DD-PBE0 on HSE06 geometries run on beta-Ga2O3, nearest-neighbor Ti_Ga–Ca_Ga pair, charge +1, spin 1/2, on the Ga site with 6 O at a mean 2.00 Å and the Ga site with 6 O at a mean 2.00 Å, about C1 symmetry, nucleus: Ca with 6 O at 2.14 to 2.30 Å, part of the defect, 2.3 Å from the atom with the most spin (remark: the isotropic part lacks core polarization) finished: isotropic hyperfine coupling constant a_iso of ⁴³Ca = 2.26 MHz, anisotropic ⁴³Ca hyperfine constant b (A∥ = a + 2b) = -0.45 MHz